First-principles data

1. bare Ir(111) slab, surface Ir atom (bonded to 9 Ir, and to Cl and Ta of the adsorbate; 0.1 Å above the adsorbate-free surface's top heavy atom; one of 2 alike) beside intact adsorbed TaCl5, coverage 0.98 × 10¹⁴ cm⁻²: r2SCAN ΔSCF on r2SCAN+rVV10 geometries (remark: its lab check passed, but had no case like this) Ir 4f7/2 core-electron binding energy (CEBE) from EF on a scale anchored to one measured line 60.55 eV, ΔEB(Ir 4f7/2) relative to the substrate line -0.26 eV, Ir 4f7/2 core-level shift excluding final-state screening, relative to the same line of the substrate -0.30 eV, core-hole screening contribution to the Ir 4f7/2 BE shift relative to the substrate signal 0.04 eV